Q: What does r2SCAN give for a (0001) slab of Mg4O (R-3m)?
A: The surface energy σ is 0.67 J/m².

Task: estimate the strained cells' stresses (r²SCAN+rVV10) result for Li5SrMgBi3 (R3m) (temperature: 600, bands: hse06, carriers: electrons, doping: 19).
Answer: P-wave modulus (AMSET input) 62 GPa

Task: estimate the r2SCAN result for PbP (I4mm).
Answer: ρ_calc 7.86 g/cm³, energy relative to competing phases 169 meV/atom and total density of states (TDOS) at E_F 0.29 per eV per atom

Q: What does Boltzmann equation in PET-OMat, on a structure that the potential relaxed and DFT didn't give for La2Hf2O7 (Fd-3m) (temperature: 300)?
A: The coherence (tunnelling) conductivity normalised to total κ_L at 300 K (BTE, MLIP force constants) is 30.00 %, the τ_4ph⁻¹/τ_tot⁻¹ for heat-carrying phonons at T = 300 K (machine-learned potential, Boltzmann equation) is 15.0 %, the MLIP-BTE mean free path Λ_50 at 50% thermal conductivity accumulation at 300 K is 12.3 nm, the κ_lat (a axis, 300 K, MLIP-BTE) is 2.06 W/m·K, the κ_ph,b (300 K, MLIP + BTE) is 2.06 W/m·K and the κ_L along c at 300 K (MLIP-BTE) is 2.06 W/m·K.

Q: What does r²SCAN+rVV10 give for LuInN2 (R-3m)?
A: The ρ_calc is 10.20 g/cm³, the energy relative to competing phases is 77 meV/atom and the E_coh per atom is 5.25 eV atom⁻¹.

Q: What does vdW-DF-cx give for ScAsSe3 (R3m)?
A: The formation energy is -0.92 eV atom⁻¹.

Task: estimate the HSE06 result for LiGaAs4 (P21/c).
Answer: calculated bandgap energy 1.46 eV

Q: What does PBEsol give for GdMnNi2Cu2 (Imm2)?
A: The phonon-limited resistivity along the most conductive direction at 300 K is 18.76 μΩ cm, the mean spin polarization of the phonon-limited electrical conductivity is -38 %, the magnitude of the average transport spin polarization (electron–phonon scattering only) is 38 % and the maximum spin polarization of the phonon-limited current over all directions is 39 %.

Q: What does a learned potential, on a structure that the potential relaxed and DFT didn't give for ordered LiW0.5Mo1.5N3 (P-6m2)?
A: The MLIP-relaxed volume (no DFT relaxation) is 9.55 Å³ per atom, the energy of formation ΔE_f from a machine-learned interatomic potential at the geometry optimized with that potential rather than DFT is -0.561 eV atom⁻¹ and the energy relative to competing phases from a machine-learning potential, on a geometry optimized with the potential but not with DFT is 19 meV/atom.

Task: estimate the r²SCAN+rVV10 result for IrGeAs (Pmn21).
Answer: atomic volume 16.9 Å³ per atom

Task: estimate the r2SCAN result for a (10-18) slab of ScMg4Al3B16 (P6/mmm).
Answer: work function Φ 3.85 eV

Task: estimate the r²SCAN+rVV10 result for FeAlO2(OH)2 (Pmn21).
Answer: ρ_calc 3.63 g/cm³, energy relative to competing phases 45 meV/atom and E_coh per atom 5.07 eV atom⁻¹

Task: estimate the r²SCAN with spin-orbit coupling result for Fe3NiP10S2 (P-1).
Answer: E_inv (r2SCAN, negative for inverted bands) -0.38 eV

Q: What does r2SCAN give for ordered NaBa0.8Sr0.2MgGaSe4 (I-4)?
A: The formation energy is -1.46 eV atom⁻¹.

Q: What does HSE06 give for ThIrSb (P63mc)?
A: The calculated bandgap energy is 0.00 eV.

Q: What does r²SCAN+rVV10 give for TbSb2 (Cmce)?
A: The shear modulus G is 37 GPa and the E is 93 GPa.

Task: estimate the r²SCAN+rVV10 result for Be5Te4S (C2).
Answer: shear modulus G 47 GPa and E 114 GPa

Q: What does r2SCAN give for the (011) surface of Cu3AlGeS5 (P1)?
A: The surface energy σ is 0.49 J/m².

Q: What does r²SCAN+U give for UWO6 (R-3)?
A: The high-frequency dielectric constant is 6.41, the lowest optic-mode frequency ω_opt,min is 97 cm^-1, the ω_max(Γ) with LO–TO splitting is 956 cm^-1, the highest principal index of refraction is 2.56 and the maximum principal value of the tungsten Born effective charge tensor is 11.50 e.

Q: What does r2SCAN give for Ti2MnNi3Sb3 (Imm2)?
A: The formation energy is -0.55 eV atom⁻¹.

Q: What does r2SCAN give for chalcopyrite BeGeAs2 (carriers: electrons, per-atom: 0.1)?
A: The SC transition temperature (r2SCAN, electron-doped, 0.1 e⁻/atom) is 11.0 K, the r2SCAN-based critical temperature for superconductivity in anisotropic theory under n-type doping of 0.1 electrons per atom is 11.3 K, the r2SCAN electron-phonon coupling constant λ at a doping of 0.1 electrons per atom is 1.03 and the ω_log (r2SCAN, electron doping of 0.1 e/atom) is 13.1 meV.

Q: What does G0W0 from r²SCAN give for Y2MoO6 (Ccce) (start: r²SCAN, carriers: holes)?
A: The hole mass m_h at the G_0W_0 level (min. over directions) is 1.19 m_e, the assured m*_DOS,h (G₀W₀) is 4.61 m_e, the p-type Fermi surface complexity factor N_v*K* from G0W0 is 9.9 and the assured G₀W₀ valence-band complexity factor is 4.5.

Task: estimate the Boltzmann equation in PET-MAD, on a structure that the potential relaxed and DFT didn't result for TlSrMg2CdV3O12 (C2/c) (temperature: 300).
Answer: orientationally averaged κ_ph at T = 300 K from the BTE with MLIP force constants 1.23 W/m·K, κ_L along the highest-κ_L direction (BTE, MLIP, 300 K) 1.51 W/m·K, smallest eigenvalue of κ_lat (ML potential, phonon BTE, T = 300 K) 1.02 W/m·K, anisotropy factor κ_lat(max)/κ_lat(min) at T = 300 K from the BTE with MLIP force constants 1.48, mean phonon thermal conductivity κ_ph at 300 K for isotopically pure material (Boltzmann transport, machine-learned force field) 1.23 W/m·K and MLIP-BTE average phonon linewidth normalized by frequency at 300 K 4.01 %

Task: estimate the r2SCAN result for a (101) slab of MgHgZnP2 (I41/acd) (remark: may be polar).
Answer: surface energy σ 0.62 J/m²